Computed values

r2SCAN meta-GGA gives an O atom (bonded to 1 In, 1 Ga and 2 Zn; 3.04 Å from the defect) at interstitial H (charge -1; as a hydroxyl; nearest metals Ga at 2.3 Å, Ga at 2.5 Å, Zn at 2.8 Å, In at 2.9 Å and In at 3.0 Å) in amorphous InGaZnO4 (remark: not checked against measurements; a learned potential made the glass; it may ionize in a larger cell; metals trap two of the electrons, and in HSE06 such forms are almost never as stable as charge +1; includes a lasting rearrangement of the glass; without the cell's charged background, about 0.2 eV higher per unit of positive charge; with the core hole its sign may differ) a ΔE_B(O 1s, initial state) with respect to the pristine-film O average of 0.51 eV and an O 1s binding energy shift without final-state effects, relative to the same atom in the absence of the defect of 0.36 eV.